* IrAl (space group Pm-3m), Zn on Ir's site: DFT-r2SCAN (remark: not checked against measurements; the ideal crystal is unstable in this method) dissolution energy of Zn with elemental bulk Zn and Ir as reference states 2.01 eV
* Ta (space group P4_2/mnm), substitutional Ni (NiTa), lowest-energy inequivalent site: RPBE on r2SCAN geometries (remark: not checked against measurements) heat of solution of Ni from bulk nickel -0.36 eV
* Mo3Al (space group Pm-3n), Zn dopant on an Al site (ZnAl), rich limits from the elemental reference phases or the onset of spontaneous vacancy formation, neglecting secondary compound phases: DFT-r2SCAN (remark: not checked against measurements) defect formation energy of dissolved Zn, Mo-rich chemical potentials, bulk Zn reference -0.05 eV, defect formation energy of dissolved Zn, Al-rich chemical potentials, bulk Zn reference 0.97 eV
* Au (space group Fm-3m), substitutional Sb (SbAu): PBEsol on r2SCAN geometries (remark: not checked against measurements) heat of solution of Sb from bulk antimony 0.14 eV